DFT results

compound  symmetry  system  functional  result
ordered In0.5Ga1.5O3  R3, rhombohedral  (0001) biaxial strain, ε = +1.5%  GFN1-xTB (tight binding)  strain energy per atom 3.989 meV/atom; average in-plane normal stress (+ tensile, − compressive) 3.768 GPa
Ta3S2  Aem2, orthorhombic  (100) plane strained biaxially by +3%, remaining dimensions unchanged  CHGNet 0.3.0 (machine-learned potential)  strain energy per atom 15.03 meV/atom; average in-plane normal stress (+ tensile, − compressive) 4.363 GPa
Cs2LiIrC6N6  Fm-3m  +2.4% biaxial strain in the (001) plane  PBEsol  strain energy per atom 2.884 meV/atom; average in-plane normal stress (+ tensile, − compressive) 1.050 GPa
TiWO5  Pmn21, orthorhombic  -2% axial strain in the [010] direction  PBE  strain energy per atom 2.707 meV/atom; uniaxial tensile stress (negative in compression) -3.469 GPa
ordered Al0.5In0.5N  R-3m, rhombohedral  +1.5% axial strain in the [0001] direction  LDA  strain energy per atom 3.126 meV/atom; uniaxial tensile stress (negative in compression) 6.802 GPa
zirconium disulphide (ZrS2)  -  two-dimensional structure, under an in-plane biaxial strain of -1%  GFN1-xTB (tight binding)  strain energy per atom 1.710 meV/atom; avg. in-plane σ_2D (tension > 0) -0.676 N/m
ordered Ge0.25Si0.75  C2/m, monoclinic  -1.5% axial strain in the [100] direction  PBE  strain energy per atom 2.450 meV/atom; uniaxial tensile stress (negative in compression) -2.449 GPa
MgZnSnO4  Imma, orthorhombic  (001) biaxial strain, ε = +1%  rigid-ion Morse (force field)  strain energy per atom 1.351 meV/atom; average in-plane normal stress (+ tensile, − compressive) 1.875 GPa
BeGeP2  I-42d  +3% uniaxial strain along [001]  PBEsol  strain energy per atom 6.135 meV/atom; uniaxial tensile stress (negative in compression) 3.885 GPa
CoNi3Si8  Pmmm  -1.5% biaxial strain in the (001) plane  GFN1-xTB (tight binding)  strain energy per atom 2.338 meV/atom; average in-plane normal stress (+ tensile, − compressive) -1.724 GPa
anatase titanium(IV) oxide  -  -0.75% axial strain in the [001] direction  GFN1-xTB (tight binding)  strain energy per atom 0.126 meV/atom; uniaxial tensile stress (negative in compression) -0.540 GPa
6H-cadmium diiodide  P-3m1, trigonal  (0001) biaxial strain, ε = +3%  PBE+D3(BJ)  strain energy per atom 9.458 meV/atom; average in-plane normal stress (+ tensile, − compressive) 1.369 GPa